Simulation summary

Task: estimate the PBE0-D3(BJ)//ωB97X-D3(BJ) result for gaseous TaCl3(OiPr)2 (name: trichlorodiisopropoxotantalum) (remark: not checked against measurements).
Answer: IE_v 9.94 eV, first adiabatic ionization energy 8.97 eV, vertical electron affinity 1.04 eV, adiabatic electron affinity 1.44 eV and first VDE of the corresponding monoanion 1.89 eV